DFT results

Within HSE06, Pt on Al's site in Al4Sb3As (P-43m) (an ordered alloy) (remark: a charge may not be stable) is found to have a minimum stable charge state of -2 e.

An O atom (bonded to 1 Ga and 3 Zn; 3.56 Å from the defect) at an O vacancy holding one H (charge -1; as H on metal; the missing O was bonded to 2 Ga and 1 Zn; nearest metals Ga at 1.4 Å, Ga at 1.6 Å, Zn at 1.7 Å, Zn at 3.2 Å and Zn at 3.3 Å) in amorphous Ga-Zn oxide (Ga:Zn = 1:5) was studied in r2SCAN (remark: not checked against measurements; a learned potential made the glass; it may ionize in a larger cell; metals trap two of the electrons, and in HSE06 such forms are almost never as stable as charge +1; without the cell's charged background, about 0.2 eV higher per unit of positive charge; with the core hole its sign may differ), where its initial-state oxygen 1s core-electron binding energy minus its mean value in the film without defects equals 0.62 eV and its ΔEB(O 1s, initial state) with respect to the same site in the defect-free cell equals 0.05 eV.

Substitutional Hg on the Al site (Hg_Al) in α-Al2O3 (R-3c) (spin-polarized, total moment 0 μB at charge state -1 and 1 μB at charge state -2) was studied in r2SCAN (remark: this method missed its lab check), where its (2-/-) defect level above the top of the valence band equals 6.45 eV and its (2-/-) defect level below the bottom of the conduction band equals 0.70 eV.

The Mg–H complex (Mg_Hf–H_i) in polar orthorhombic HfO2 (Pca21) (charge 0, spin 1/2, about C1 symmetry, nucleus: Hf with 7 O at 2.02 to 2.27 Å, 2.27 Å from the atom with the most spin) was studied in HSE06 (remark: this charge is never the stable one; the electron may be partly the host's own), where its net spin within the atom's Voronoi cell equals -0.011 electrons, its p-projected spin magnetization within the atom's PAW sphere equals -0.001 electrons and its d-orbital spin population in the atom's PAW sphere equals -0.010 electrons.